Calculated properties

When Al₂In₄P₃Sb₃ (P3m1) is calculated with r2SCAN+rVV10 (remark: doubtful: it includes the strain energy of another functional's geometry), the formation energy per atom is -0.26 eV/atom. When WMo (Cmmm) (-0.75% biaxial strain in the (010) plane) is calculated with PBE (remark: doubtful), the strain-induced change in total energy is 3.079 meV/atom. We ran PBE on GeSi2C3 (P63mc) (-1.6% biaxial strain in the (11-20) plane) and found that its a-axis lattice constant is 3.115 Å, its c-axis lattice parameter is 15.20 Å, its density is 4.239 g/cm^3, its avg. NN distance rNN is 1.883 Å, its shortest center-to-vertex distance in the Si coordination polyhedron is 1.861 Å and its longest Si–neighbour distance in the first coordination sphere is 1.910 Å. We ran LDA on gallium antimonide (I4̄m2) and found that its N(E) within ~0.2 eV of EF is 0.379 states/eV per atom, its average vF is 12.28 10⁵ m/s and its energy difference ΔE with respect to the wurtzite phase is 131.8 meV/atom. We ran MACE-MPA-0+D3(BJ) (machine-learned potential) on BiSbTe3 (P21/m) and found that its average volume per atom is 32.8 Å3/atom. We ran SevenNet-l3i5 (machine-learned potential) on Pt2CoNi (P2/m) and found that its formation energy per atom is -0.04 eV/atom. We ran PBEsol on C₂TaW (P4/mmm) (+1.2% biaxial strain in the (001) plane) (remark: without LO-TO splitting) and found that its highest Γ-point phonon frequency is 644 cm-1. We ran PBE on Si₄Ti₃Zr (Pm) and found that its shortest center-to-vertex distance in the Zr coordination polyhedron is 2.639 Å and its longest Zr–neighbour distance in the first coordination sphere is 2.874 Å.